compound; system; method; result
pre-reaction complex for the gas-phase abstraction reaction MoCl₄ + GeH₃ → MoCl₃ + GeH₃Cl; quartet; ωB97X-D3(BJ); "Mo–Cl distance (bond broken in the reaction) 2.25 Å; Mayer bond index of the Mo-Cl bond that the reaction cleaves 1.07; Ge–Cl separation for the bond created by the reaction 3.15 Å; Mayer bond order of the Ge–Cl bond formed in the reaction 0.05"
the gas-phase insertion MoCp2Cl2 + SiF2 → Mo(SiClF2)Cp2Cl; -; ωB97X-D3(BJ); "length of the first reactant's molybdenum–chlorine bond undergoing reaction 2.44 Å; Mayer bond order of the reacting Mo-Cl bond in the first reactant 0.91; q_Hirshfeld(Mo) in the first reactant 0.50 e"
gas-phase reaction MoO₂Cl₂ + CH₃SH → MoO₂(CH₃S)Cl + HCl; -; ωB97X-D3(BJ); "length of the first reactant's molybdenum–chlorine bond undergoing reaction 2.24 Å; Mayer bond order of the reacting Mo-Cl bond in the first reactant 1.00; q_Hirshfeld(Mo) in the first reactant 0.89 e; H–S interatomic distance for the bond undergoing reaction in the second reactant 1.34 Å; Mayer bond index for the H-S bond that reacts in the second reactant 0.98"
the gas-phase protolysis MoCp2Cl2 + HCOOH → Mo(HCOO)Cp2Cl + HCl; -; ωB97X-D3(BJ); "length of the first reactant's molybdenum–chlorine bond undergoing reaction 2.44 Å; Mayer bond order of the reacting Mo-Cl bond in the first reactant 0.91; q_Hirshfeld(Mo) in the first reactant 0.50 e; H–O interatomic distance for the bond undergoing reaction in the second reactant 0.97 Å; Mayer bond index for the H-O bond that reacts in the second reactant 0.95"
saddle point for the gas-phase MoOCl₃ + Zn(C₂H₅)₂ → MoO(C₂H₅)Cl₂ + Zn(C₂H₅)Cl ligand-exchange reaction; doublet path; ωB97X-D3(BJ); "length of the Mo-Cl bond being cleaved 2.25 Å; breaking-bond Mo-Cl MBO 1.06; length of the Zn-C bond being cleaved 1.97 Å; breaking-bond Zn-C MBO 0.96; Mo-C distance (forming bond) 3.72 Å; Mayer bond index for the forming Mo-C bond 0.00"
gaseous MoCl4(thf)2⁺; doublet, cation of: tetrachlorobis(tetrahydrofuran)molybdenum; ωB97X-D3(BJ); "distance from central Mo to ligand Cl 2.276 Å; distance from central Mo to ligand O 2.029 Å; smallest chlorine–molybdenum–chlorine angle 89 degrees; θ_max(Cl–Mo–Cl) 180 degrees; Cl–Mo–O angle 90 degrees; angle between two Mo–O bonds 180 degrees"
the transition state of the gas-phase protolysis MoOCl2F2 + HF → MoOClF3 + HCl; singlet path; ωB97X-D3(BJ); "length of the Mo-Cl bond being cleaved 2.63 Å; breaking-bond Mo-Cl MBO 0.60; length of the H-F bond being cleaved 1.14 Å; breaking-bond H-F MBO 0.47; Mo-F distance (forming bond) 2.11 Å; Mayer bond index for the forming Mo-F bond 0.42"